nonpolar orthorhombic Pbcn polymorph of HfO2 at cation fractions of 12.5% Ga and 12.5% Ta, fully relaxed, single Hf24Ga4Ta4O64 SQS by r2SCAN+rVV10 (remark: not checked against measurements) → energy difference from the polar Pca2_1 phase, E − E(Pca2_1) -0.6 meV per formula unit
a-InGaZnO (In:Ga:Zn = 5:1:3) with one O atom replaced by N, mean across sites by DD-PBE0 (remark: a learned potential made the glass; not checked against measurements, and a related check on crystals missed) → trap depth Ec − Et (1-/1+) 0.87 eV, trap level Et − Ev (1-/1+) 1.98 eV